First-principles data

Within HSE, Au4InSn3 (space group Pmm2, no. 25) (on the lattice of Au4AgSn3) (remark: without LO-TO splitting) is found to have a highest phonon wavenumber at q = 0 (without LO–TO splitting) of 174 cm⁻¹. Within MACE-MPA-0 (machine-learned potential), Nb3B4 (space group Immm, no. 71) (-0.8% biaxial strain in the (100) plane) (remark: without LO-TO splitting) is found to have a highest phonon wavenumber at q = 0 (without LO–TO splitting) of 758 cm⁻¹. Within PET-OMat-S (machine-learned potential), BaSrAuAg (space group F-43m, no. 216) (remark: without LO-TO splitting) is found to have a highest phonon wavenumber at q = 0 (without LO–TO splitting) of 103 cm⁻¹. Within HSE, CdPt5P (space group P4/mmm, no. 123) (on the lattice of MgPt5P) (remark: without LO-TO splitting) is found to have a highest phonon wavenumber at q = 0 (without LO–TO splitting) of 352 cm⁻¹.